Simulation summary

second intermediate in the aqueous cleavage of the Si-Si bond of Si(OH)3-Si(GeH3)3 (a cluster model of SiGe) by HF, 3 further explicit waters, etchant at 1 mol/L, associative path; at this point: with the bond broken and a new group on the center / B3LYP-D4/C-PCM / r(Si–Si_leaving): 4.105 Å / internuclear separation R(Si–F) of the new bond: 1.602 Å / ∠(new ligand–central atom–leaving group): 152 °
a-InGaZnO (In:Ga:Zn = 3:2:1), O atom (bonded to 2 In and 1 Zn; to 2 In, 1 Ga and 1 Zn without the defect; 3.72 Å from the defect) at an O vacancy (charge +2; the missing O was bonded to 2 In, 1 Ga and 1 Zn; nearest metals Ga at 2.0 Å, In at 2.1 Å, Zn at 2.2 Å, In at 2.2 Å and In at 3.4 Å) / r2SCAN (remark: such values missed their lab check; a learned potential made the glass) / ¹⁷O NMR quadrupolar coupling parameter C_Q: 3.29 MHz / asymmetry parameter η of the electric field gradient tensor: 0.52
monoclinic ZrO2 in P2_1/c, vanadium atom occupying a Zr lattice site, charge -1, spin 1, about C1 symmetry, nucleus: O with 3 Zr at 2.13 to 2.26 Å and 1 V at 2.19 Å, 2.19 Å from the atom with the most spin / DD-PBE0 on HSE06 geometries / isotropic ¹⁷O HFCC: 1.93 MHz / A_dip(¹⁷O) (A∥ = A_iso + 2A_dip): 0.98 MHz / ¹⁷O quadrupole coupling constant: -1.01 MHz / spin-up minus spin-down electron count in the atom's Voronoi cell: 0.014 electrons
PdSi in Pnma, free-standing (010) slab, 0.52 nm thick,, 3-atomic-layer film with current flowing along [001] at 300 K / r2SCAN (remark: not checked against measurements) / ballistic conductance per unit width at E − EF = -0.2 eV: 2.66 G₀/nm / ballistic conductance per unit width at E − EF = -0.1 eV: 3.05 G₀/nm / ballistic conductance per unit width at E − EF = +0.1 eV: 3.92 G₀/nm / ballistic conductance per unit width at E − EF = +0.2 eV: 3.82 G₀/nm
the reaction Co(tmeda)Cl2* → Co(tmeda)Cl* + Cl* on Si-terminated CoSi2(111), tmeda: tetramethylethylenediamine / harmonic transition-state theory on optB88-vdW//rev-vdW-DF2 (remark: the same calculation in rev-vdW-DF2 missed its lab check on barriers) / log₁₀ of the forward rate constant kf (s⁻¹) at 200 °C: 11.6 / log₁₀ of the forward rate constant kf (s⁻¹) at 300 °C: 11.8 / log₁₀ of the forward rate constant kf (s⁻¹) at 400 °C: 11.9 / log₁₀(k_−1/s⁻¹), reverse step, per site with θ = 1 for each reacting adsorbate, T = 300 °C: 9.1 / log10 of the reactive uptake coefficient per gas-surface collision at T = 300 °C: 0.0
gaseous GeBr3, name: tribromogermyl radical / G0W0@ωB97X-D3(BJ)//ωB97X-D3(BJ) (remark: not checked against measurements) / IE of occupied level 7, numbered from the top with degenerate levels merged: 12.5 eV / IE of occupied level 8, numbered from the top with degenerate levels merged: 13.0 eV / IE of occupied level 9, numbered from the top with degenerate levels merged: 13.4 eV / IE of occupied level 10, numbered from the top with degenerate levels merged: 17.1 eV / IE of occupied level 11, numbered from the top with degenerate levels merged: 17.6 eV / IE of occupied level 12, numbered from the top with degenerate levels merged: 24.3 eV
cubic diamond (C), migration of the As interstitial, path: the lowest for long-range travel, charge -1 / DD-r²SCAN (remark: a change of spin could lower the barrier) / activation barrier for hopping: 8.40 eV
amorphous ternary oxide containing indium and zinc in a mole ratio of 1 to 5, O atom (bonded to 2 In and 2 Zn; 3.25 Å from the defect) at interstitial H (charge -1; as H on metal; nearest metals Zn at 1.7 Å, In at 1.9 Å, Zn at 2.7 Å, Zn at 2.8 Å and Zn at 3.0 Å) / r2SCAN (remark: such values missed their lab check; a learned potential made the glass; usually not the lowest form at this charge; includes a lasting rearrangement of the glass) / ¹⁷O NMR quadrupolar coupling parameter C_Q: 2.83 MHz / asymmetry parameter η of the electric field gradient tensor: 0.75
hexagonal La2O3, V_La–Si_La complex, charge -1, spin 1/2, about C1 symmetry, nucleus: La with 7 O at 2.35 to 2.99 Å, 4.15 Å from the atom with the most spin / HSE06 (remark: this charge is never the stable one; the isotropic part lacks core polarization) / A_iso(¹³⁹La): 1.55 MHz / ¹³⁹La dipolar hyperfine term A_dip (A∥ = A_iso + 2A_dip): 2.67 MHz
SiO2(101) (α-cristobalite, 4.9 single silanols/nm²), reaction O-Si(SiCl3)Cl2* + N2H4 → O-Si(SiCl3)Cl(NHNH2)* + HCl (co-reactant's ligand exchange; following O-H* + Si2Cl6 → O-Si(SiCl3)Cl2* + HCl; the grafted Si is bonded to one O of the surface; SiCl3 = trichlorosilyl), lateral cell size 1.63 nm² / HSE06-D3(BJ)//r²SCAN+rVV10 with a ωB97M-V cluster correction (remark: r2SCAN+rVV10 missed its lab check on barriers; the saddle covers only part of the step) / ΔE‡ relative to the adsorbed reactants: 0.69 eV / saddle-point energy relative to the reactant asymptote: -0.32 eV / effective activation barrier E_eff (maximum height of any state above any preceding state, desorption included): 1.02 eV
bare Ta(110) substrate, ordered monolayer of the thiol C11H24OS (R-SH → RS* + ½ H2, R = 11-hydroxyundecyl), Γ = 3.72 molecules nm⁻², 2/cell / rev-vdW-DF2 / number of gauche defects in the tails: 0 per cell / average number of bonds between adsorbate and surface, Nb: 4 per molecule / average S–Ta bond length (molecule–surface): 2.58 Å
sapphire (Al2O3), Hf_Al–Ca_Al complex, +2 charge state, S = 1, near-C1 symmetry / PBEsol on HSE06 geometries / total spin population on the Al atoms: -0.01 electrons / total spin population on the Ca atoms: 0.03 electrons / total spin population on the Hf atoms: 0.00 electrons / total spin population on the O atoms: 1.98 electrons
hydroxylated m-HfO2(-111) surface (OH coverage: 2.3 nm⁻² terminal, 2.3 nm⁻² bridging), band of the bend of OH bonded to two Hf (the highest in wavenumber of 4 such; one mode per cell) at the reacting site after the step O-H* + O-Hf(OH)3* → (O)2Hf(OH)2* + H2O (earlier: HfCl4 binds at O-H and loses Cl as HCl, then H2O replaces the grafted group's Cl with OH, releasing HCl (three times)), A_cell = 1.3 nm² / PBEsol (remark: such values missed their lab check in r2SCAN+rVV10; the product may have lower forms) / ν̃_harm: 1135 cm-1
a-InGaZnO (In:Ga:Zn = 10:1:1), O atom (bonded to 4 In; 2.90 Å from the defect) at an O vacancy (charge +2; the missing O was bonded to 4 In; nearest metals In at 2.3 Å, In at 2.5 Å, In at 2.5 Å, In at 3.1 Å and In at 3.6 Å) / HSE06 on r²SCAN geometries (remark: such values missed their lab check; a learned potential made the glass) / ¹⁷O NMR quadrupolar coupling parameter C_Q: -4.42 MHz
a-InGaZnO (In:Ga:Zn = 2:1:3), O atom (bonded to 2 In and 2 Zn; to 2 In and 1 Zn without the defect; 2.73 Å from the defect) at interstitial H (charge -1; as a hydroxyl; nearest metals Zn at 2.6 Å, Zn at 2.6 Å, In at 2.6 Å, In at 2.8 Å and In at 2.8 Å) / LAK on r²SCAN geometries (remark: such values missed their lab check; a learned potential made the glass; it may ionize in a larger cell; metals trap two of the electrons, and in HSE06 such forms are almost never as stable as charge +1; includes a lasting rearrangement of the glass) / ¹⁷O NMR quadrupolar coupling parameter C_Q: -2.69 MHz
surface decomposition of CHCC* to CCC* + H* on the Si termination of Mo5Si3(110) / r²SCAN+rVV10//rev-vdW-DF2 (remark: not checked against measurements) / reaction energy at infinite separation of the adsorbed species: -0.18 eV
Sn diffusion along the coincidence interface of Cu(111) with Al-terminated α-Al2O3(0001), matched at 13:4 surface cells, rotated by 13.9°, Al2O3 strained by -4.2% and -4.2% / r2SCAN (remark: this method missed its lab check; an idealized interface; metastable, as the host can rebuild around the defect; may depend on the cell's width; the cell's two interfaces act on each other across the thin layer) / activation energy for migration of the Sn interstitial or interstitialcy along [-101]: 1.71 eV / activation energy for migration of the Sn interstitial or interstitialcy along [1-21]: 1.71 eV
individual Mo adatom on Ru(0001) in the presence of 0.25 ML of coadsorbed I / transition-state theory on r²SCAN+rVV10 (remark: not checked against measurements; the search for paths was incomplete; the slab's magnetism may be an artefact; the added element's arrangement is assumed) / Γ_hop per path in the easiest direction at 25 °C: 1100 s⁻¹ / Γ_hop per path in the easiest direction at 100 °C: 86000 s⁻¹ / Γ_hop per path in the easiest direction at 250 °C: 1.3e+07 s⁻¹ / Γ_hop per path in the easiest direction at 400 °C: 2.1e+08 s⁻¹
the gas-phase dissociation Mn(CF3)(CO)5 → Mn(CF3)(CO)4 + CO / ωB97M-V//ωB97X-D3(BJ) (remark: not checked against measurements) / bond dissociation energy (BDE) at 0 K: 1.40 eV
HBr-covered GaN(10-10) (3.0 HBr/nm², initially bare), A = 0.99 nm² per surface cell / r²SCAN+rVV10 / mean QTAIM (Bader) atomic charge of added H bonded to 1 N: 0.40 e / average H–N bond length of added H bonded to 1 N: 1.023 Å
a Si dangling bond (backed by three O) near the interface of SiO2 on Si(001), 3.1 Å into the amorphous SiO2 from interface 1, total charge 0, reaction: Si• + HCl → Si-Cl + H / r²SCAN + transition-state theory with a kT/h prefactor (remark: one path at one site in one model; not checked against measurements) / base-10 logarithm of the zero-point-corrected forward rate in s⁻¹ at 125 °C: 8.5 / base-10 logarithm of the zero-point-corrected forward rate in s⁻¹ at 400 °C: 10.5 / log10 of the reverse-reaction rate per second with zero-point vibrational energy correction, 125 °C: 2.5 / log10 of the reverse-reaction rate per second with zero-point vibrational energy correction, 400 °C: 7.0
Mo in Im-3m, large single-layer 2D island on the (110) terrace, reconstruction neglected, 2D equilibrium crystal shape at 0 K from ledges along [1-10], [1-11] and [001] / RPBE on rescaled PBEsol geometries (remark: the same calculation in r2SCAN+rVV10 missed its lab check) / maximum-to-minimum width ratio of the island: 1.36 / fraction of the island perimeter made up of steps along [1-10]: 10 % / fraction of the island perimeter made up of steps along [1-11]: 75 % / fraction of the island perimeter made up of steps along [001]: 15 %
interstitial O in a non-crystalline In-Ga-Zn mixed oxide (In:Ga:Zn = 1:2:1 by moles of metal), site-averaged value / r2SCAN (remark: a learned potential made the glass; not checked against measurements; it may sooner change its charge at some sites; a lower hop is often missed) / lowest single-hop barrier (charge -2, the spare oxide ion moves on): 0.85 eV
V_O + S near the interface of o-Hf0.5Zr0.5O2(100) on amorphous SiO2, orthorhombic Hf0.5Zr0.5O2 side, distance to interface 1 = 0.3 Å / HISS (remark: one site in one model; a metastable level in HSE06; includes a wider rearrangement of the stack; the same calculation in HSE06 missed its lab check) / Et − EV (+3/+2, o-Hf0.5Zr0.5O2): 1.91 eV